Task: estimate the r2SCAN + Boltzmann transport result for YIr2Si2 in I4/mmm (remark: this method missed its lab check).
Answer: electron mean free path at 295 K, as ρλ over the phonon-limited resistivity (along a) 8.38 nm, electron mean free path at 295 K, as ρλ over the phonon-limited resistivity (along c) 10.8 nm, current-weighted electron mean free path at 295 K (along a) 10.2 nm and current-weighted electron mean free path at 295 K (along c) 11.8 nm

Task: estimate the RPBE + Boltzmann transport result for MgPd5P in P4/mmm (remark: the same calculation in r2SCAN missed its lab check).
Answer: electron mean free path at 295 K, as ρλ over the phonon-limited resistivity (along a) 15.7 nm, electron mean free path at 295 K, as ρλ over the phonon-limited resistivity (along c) 14.7 nm, current-weighted electron mean free path at 295 K (along a) 17.5 nm and current-weighted electron mean free path at 295 K (along c) 15.8 nm

Task: estimate the RPBE + Boltzmann transport result for AlB2 (aluminum diboride) in P6/mmm (remark: the same calculation in r2SCAN missed its lab check).
Answer: electron mean free path at 295 K, as ρλ over the phonon-limited resistivity (along a) 26.9 nm, electron mean free path at 295 K, as ρλ over the phonon-limited resistivity (along c) 18.8 nm, current-weighted electron mean free path at 295 K (along a) 29.3 nm and current-weighted electron mean free path at 295 K (along c) 23.7 nm

Q: What does r2SCAN + Boltzmann transport give for D022 niobium trialuminide (D0_22 structure) (remark: this method missed its lab check)?
A: The electron mean free path at 295 K, as ρλ over the phonon-limited resistivity (along a) is 36.0 nm, the electron mean free path at 295 K, as ρλ over the phonon-limited resistivity (along c) is 29.6 nm, the current-weighted electron mean free path at 295 K (along a) is 46.0 nm and the current-weighted electron mean free path at 295 K (along c) is 47.0 nm.

Task: estimate the RPBE + Boltzmann transport result for Zr2Si (dizirconium silicide) in I4/mcm (remark: the same calculation in r2SCAN missed its lab check).
Answer: electron mean free path at 295 K, as ρλ over the phonon-limited resistivity (along a) 8.17 nm, electron mean free path at 295 K, as ρλ over the phonon-limited resistivity (along c) 8.89 nm, current-weighted electron mean free path at 295 K (along a) 8.67 nm and current-weighted electron mean free path at 295 K (along c) 9.78 nm

Q: What does RPBE + Boltzmann transport give for rock-salt yttrium monosulfide in Fm-3m (remark: the same calculation in r2SCAN missed its lab check; the mean free path is too short for Boltzmann transport to be reliable)?
A: The electron mean free path at 295 K, as ρλ over the phonon-limited resistivity is 3.39 nm and the current-weighted electron mean free path at 295 K is 3.46 nm.

Q: What does r2SCAN + Boltzmann transport give for AuAl in P2_1/m (remark: this method missed its lab check)?
A: The electron mean free path at 295 K, as ρλ over the phonon-limited resistivity (xx, along a) is 10.6 nm, the electron mean free path at 295 K, as ρλ over the phonon-limited resistivity (yy, along b) is 10.2 nm, the electron mean free path at 295 K, as ρλ over the phonon-limited resistivity (zz) is 12.1 nm, the current-weighted electron mean free path at 295 K (xx, along a) is 11.2 nm, the current-weighted electron mean free path at 295 K (yy, along b) is 11.8 nm and the current-weighted electron mean free path at 295 K (zz) is 13.7 nm.

Q: What does RPBE + Boltzmann transport give for rock-salt hafnium mononitride (remark: the same calculation in r2SCAN missed its lab check; the phonons aren't converged)?
A: The electron mean free path at 295 K, as ρλ over the phonon-limited resistivity is 4.82 nm and the current-weighted electron mean free path at 295 K is 4.97 nm.

Q: What does PBEsol + Boltzmann transport give for Ta3Be2 in P4/mbm (remark: the same calculation in r2SCAN missed its lab check; the phonons aren't converged; the mean free path is too short for Boltzmann transport to be reliable)?
A: The electron mean free path at 295 K, as ρλ over the phonon-limited resistivity (along a) is 2.73 nm, the electron mean free path at 295 K, as ρλ over the phonon-limited resistivity (along c) is 3.05 nm, the current-weighted electron mean free path at 295 K (along a) is 3.12 nm and the current-weighted electron mean free path at 295 K (along c) is 3.44 nm.

Q: What does r2SCAN + Boltzmann transport give for HfNi2Si2 in I4/mmm (remark: this method missed its lab check)?
A: The electron mean free path at 295 K, as ρλ over the phonon-limited resistivity (along a) is 7.73 nm, the electron mean free path at 295 K, as ρλ over the phonon-limited resistivity (along c) is 8.64 nm, the current-weighted electron mean free path at 295 K (along a) is 8.69 nm and the current-weighted electron mean free path at 295 K (along c) is 9.47 nm.

Task: estimate the r2SCAN+SOC + Boltzmann transport result for hcp ruthenium metal in P6_3/mmc.
Answer: electron mean free path at 295 K, as ρλ over the phonon-limited resistivity (along a) 7.21 nm, electron mean free path at 295 K, as ρλ over the phonon-limited resistivity (along c) 6.96 nm, current-weighted electron mean free path at 295 K (along a) 8.75 nm and current-weighted electron mean free path at 295 K (along c) 8.42 nm

Q: What does PBEsol + Boltzmann transport give for C54 TiSi2 in Fddd (with a the shortest axis and c the longest) (remark: the same calculation in r2SCAN missed its lab check)?
A: The electron mean free path at 295 K, as ρλ over the phonon-limited resistivity (along a) is 11.0 nm, the electron mean free path at 295 K, as ρλ over the phonon-limited resistivity (along b) is 11.0 nm, the electron mean free path at 295 K, as ρλ over the phonon-limited resistivity (along c) is 12.4 nm, the current-weighted electron mean free path at 295 K (along a) is 12.0 nm, the current-weighted electron mean free path at 295 K (along b) is 12.5 nm and the current-weighted electron mean free path at 295 K (along c) is 14.0 nm.